Simulation summary

crystal  symmetry  system  functional  remark  result
TiAl2  I4/mmm  neutral Ti-on-Al antisite, 27-atom cell, Ti-rich  MACE-MPA-0 (machine-learned potential)  doubtful: it relaxed to a cell whose proportions differ from the given one's by over 8%  defect formation energy -0.87 eV
Sc<sub>3</sub>CoIn<sub>3</sub>Ge<sub>2</sub> (10-10) surface  P-62m  18.2-Å-thick slab  DFT-LDA  -  density of states N(E) averaged over approximately E<sub>F</sub> ± 0.2 eV 0.422 states/eV per atom